Relaxed structures from a DFT study of a Si dangling bond (backed by three Si) near the interface of SiO2 on Si(001)

They can include metastable forms and reference structures, such as a clean host or a free molecule. Learned potentials proposed many of the starting structures, and made any amorphous part.

A reaction's end (H6O86Si166, charge +1, net moment 1 μB), relaxed in HSE06:
258
Lattice="12.1738 0 0 0 12.1738 0 -0.3008 0.1299 29.8115" pbc="T T T"
O 5.971 6.079 0.123
Si 9.394 11.208 0.135
O 3.85 1.361 0.23
Si 2.486 9.008 0.395
Si 11.677 7.927 0.483
O 10.463 10.038 0.528
Si 2.303 0.908 0.554
Si 4.483 5.548 0.636
Si 5.322 1.908 0.707
Si 7.457 6.617 0.68
Si 7.144 10.553 0.654
Si 11.923 3.801 0.835
H 0.038 6.476 0.819
Si 9.557 3.25 0.93
O 9.924 0.245 1.053
Si 2.355 10.99 1.712
Si 3.509 7.347 1.801
Si 6.139 0.07 1.942
Si 1.183 2.384 2.008
Si 8.409 4.956 2.032
Si 7.2 8.579 1.952
Si 10.91 9.442 2.035
Si 4.837 3.732 2.067
Si 9.684 1.353 2.236
Si -0.02 5.675 2.187
Si 5.312 8.009 3.249
Si 0.556 10.421 3.204
Si 4.202 11.562 3.172
Si 2.961 3.143 3.349
Si 1.809 6.667 3.302
Si 6.646 4.281 3.421
Si 10.184 5.579 3.421
Si 9.011 9.083 3.378
Si 7.817 0.682 3.454
Si 11.597 1.778 3.466
Si 3.571 1.217 4.587
Si 5.994 6.18 4.646
Si 1.135 8.557 4.585
Si 4.761 9.801 4.648
Si 10.896 3.684 4.697
Si 8.447 10.967 4.702
Si 7.219 2.483 4.798
Si 2.386 4.915 4.751
Si 9.646 7.361 4.815
Si -0.039 12.109 4.754
Si 1.797 0.611 6.034
Si 5.352 1.835 6.039
Si 2.947 9.159 6.001
Si 6.599 10.365 6.033
Si 9.076 3.082 6.084
Si 0.532 4.311 6.06
Si 4.22 5.534 6.062
Si 7.787 6.735 6.084
Si 11.532 7.974 6.052
Si 10.269 11.555 6.071
Si 9.679 1.237 7.405
Si 1.15 2.456 7.377
Si 4.787 3.675 7.395
Si 8.433 4.904 7.425
Si -0.066 6.134 7.409
Si 3.577 7.355 7.399
Si 7.206 8.561 7.432
Si 10.884 9.759 7.444
Si 2.365 10.969 7.399
Si 5.995 12.195 7.394
Si 7.831 0.643 8.74
Si 2.963 3.08 8.746
Si 11.501 1.861 8.75
Si 6.606 4.272 8.769
Si 10.273 5.523 8.758
Si 1.76 6.726 8.76
Si 5.393 7.941 8.787
Si 9.046 9.144 8.788
Si 0.538 10.398 8.773
Si 4.179 11.577 8.76
Si -0.072 0.059 10.123
Si 3.564 1.249 10.098
Si 7.237 2.459 10.12
Si 10.9 3.694 10.111
Si 2.377 4.898 10.118
Si 5.992 6.092 10.141
Si 9.64 7.304 10.145
Si 1.127 8.549 10.1
Si 4.787 9.77 10.127
Si 8.44 11.002 10.106
Si 5.394 1.848 11.448
Si 2.95 9.139 11.447
Si 1.748 0.665 11.484
Si 9.065 3.104 11.468
Si 0.57 4.277 11.474
Si 4.173 5.495 11.523
Si 7.818 6.676 11.514
Si 11.482 7.927 11.461
Si 6.614 10.402 11.464
Si 10.262 11.631 11.459
Si 9.681 1.3 12.822
Si 4.807 3.639 12.85
Si -0.032 6.102 12.808
Si 7.19 8.551 12.782
Si 10.833 9.769 12.764
Si 2.331 10.963 12.765
Si 5.998 12.228 12.827
Si 1.188 2.486 12.893
Si 8.446 4.862 12.92
Si 3.533 7.347 12.851
Si 8.99 9.203 14.11
Si 0.5 10.325 14.085
Si 4.141 11.557 14.121
Si 7.828 0.753 14.159
Si 11.497 1.904 14.209
Si 10.357 5.51 14.181
Si 1.738 6.696 14.245
Si 5.375 7.98 14.156
Si 3.051 3.014 14.286
Si 6.577 4.223 14.279
Si 9.719 7.405 15.418
Si 8.371 11.069 15.427
Si -0.1 12.153 15.412
Si 5.977 6.166 15.48
Si 1.053 8.545 15.549
Si 4.774 9.788 15.531
Si 3.59 1.099 15.618
Si 10.925 3.713 15.632
Si 2.504 4.895 15.598
Si 7.144 2.391 15.748
Si 7.944 6.597 16.637
Si 10.282 11.434 16.714
Si 1.776 0.101 16.797
Si 2.836 9.354 16.804
Si 6.438 10.93 16.759
Si 8.887 3.559 16.878
Si 0.685 4.319 16.925
Si 11.251 8.457 16.871
Si 5.531 1.041 16.994
Si 4.308 5.573 17.004
O 8.294 5.07 17.105
O 10.739 9.952 17.233
O 2.328 10.821 17.302
O 0.402 5.769 17.604
H 4.797 4.346 17.698
H 10.039 0.14 17.887
O 7.849 7.633 17.891
O 3.082 8.421 18.138
O 6.876 10.157 18.15
O 1.268 0.76 18.193
O 1.052 3.338 18.174
O 9.221 3.109 18.415
O 11.337 7.834 18.374
Si 4.15 7.3 18.64
Si 11.703 6.341 18.834
Si 7.03 8.681 18.797
O 5.544 8.068 18.949
Si 1.585 2.087 19.04
O 10.37 5.46 18.982
Si 4.6 1.329 19.207
O 3.196 2.181 19.236
Si 9.664 4.145 19.589
O 4.306 12.013 19.814
O 3.718 6.718 20.115
O 5.63 2.103 20.188
O 0.401 6.34 20.172
O 7.834 8.834 20.185
O 0.779 1.975 20.439
O 8.399 4.639 20.433
O 10.75 3.4 20.483
H 2.109 11.014 20.611
O 6.069 5.724 20.787
O 8.001 1.464 21.104
H 2.39 7.988 21.067
O 8.716 11.147 21.144
Si 3.446 11.386 21.064
O 10.589 0.869 21.159
Si 11.534 2.194 21.179
Si 4.699 6.353 21.372
Si 6.547 2.021 21.515
Si 7.262 4.92 21.515
Si 8.108 9.7 21.521
Si 0.526 6.974 21.646
Si 9.111 0.437 21.67
O 1.695 8.078 21.723
O 4.188 10.087 21.679
O 11.307 7.675 22.041
O 6.713 3.516 22.102
O 3.35 0.337 22.227
O 5.046 7.69 22.196
O 3.997 5.235 22.297
O 6.703 9.814 22.297
O 9.167 9.024 22.515
O 5.856 1.084 22.649
O 0.779 5.724 22.639
Si 5.222 9.249 22.575
O 11.779 2.665 22.708
O 7.764 5.824 22.763
Si 4.331 1.142 23.215
O 3.884 2.686 23.159
O 9.957 4.566 23.198
Si 10.37 8.236 23.21
O 9.034 0.526 23.289
Si 3.863 4.233 23.556
Si 11.003 3.519 23.839
Si 8.945 5.644 23.849
O 9.727 7.03 24.087
Si 1.076 5.325 24.161
O 11.256 9.145 24.224
O 4.976 9.411 24.178
O 2.446 4.507 24.263
O 11.313 0.25 24.471
Si 9.864 0.942 24.599
O 4.238 0.486 24.702
O 10.112 2.528 24.748
O -0.095 4.347 24.716
O 5.022 4.517 24.658
O 1.169 6.667 25.042
O 1.696 12.006 24.99
O 4.787 7.048 25.17
O 8.383 5.114 25.263
Si 5.422 8.505 25.443
O 7.048 8.5 25.599
Si 0.218 12.154 25.624
Si 3.084 0.131 25.776
Si 11.172 9.367 25.829
O 9.111 0.456 25.926
Si 4.923 5.598 25.854
O 9.586 9.393 26.129
O -0.258 10.741 26.296
Si 1.131 7.381 26.48
O 2.261 8.537 26.535
O 0.302 1.295 26.611
O 11.873 8.133 26.632
Si 8.057 9.27 26.607
Si 7.741 5.064 26.73
O 6.259 5.696 26.747
O 3.312 11.034 26.744
O 2.896 1.418 26.753
O 3.657 5.207 26.765
O 7.474 10.767 26.802
O 4.819 9.002 26.867
O 7.492 3.545 27.201
Si 8.317 12.086 27.194
Si 3.332 9.507 27.252
Si 1.541 1.928 27.483
O 1.388 6.219 27.606
O 1.701 3.553 27.665
O 8.704 5.894 27.749
O 7.32 1.024 27.79
Si 2.461 4.999 27.815
O 8.108 8.489 28.025
Si 7.314 2.508 28.412
O 9.342 11.678 28.385
Si 8.687 7.171 28.764
O 1.284 1.212 28.919
O 3.053 9.421 28.852
H 6.071 10.473 29.214
O 5.928 2.595 29.261
O 3.158 5.157 29.276
O 10.23 7.492 29.285
O 8.585 2.798 29.366
O 0.646 8.617 29.756
